Formula & System & Theory & Remark & Core-level Ir 4f7/2 binding energy (from the Fermi level, calibrated to one measured line) [eV] & Core-level Ir 4f7/2 binding-energy shift (relative to the substrate's own line) [eV] & Initial-state part of the Ir 4f7/2 shift (relative to the substrate's own line) [eV] & Final-state (screening) part of the Ir 4f7/2 shift (relative to the substrate's own line) [eV] \\
\hline
bare Ir(111) & surface Ir atom (bonded to 9 Ir, and to Al of the adsorbate; level with the adsorbate-free surface's top heavy atom; one of 2 alike) beside reacted AlHMe2 (split into CH3Al (on Ir), H (on Ir) and CH3 (on Ir)), coverage 0.98 per nm² & r2SCAN ΔSCF on r2SCAN+rVV10 geometries & its lab check passed, but had no case like this; other products may be lower & 60.28 & -0.53 & -0.61 & 0.08 \\